## a 3-atom Al cluster on β-Si3N4(10-10) with 4.5 NH2 and 4.5 NH per nm², lowest flat-lying form
r2SCAN+rVV10 results
remark: the flat form isn't level
shortest Al-Al distance within the cluster: 2.47 Å
shortest distance to a surface N atom: 2.03 Å
net Hirshfeld spin moment on the cluster: 0.8 μB
adhesion energy against the free cluster frozen in this shape (positive if bound): 2.59 eV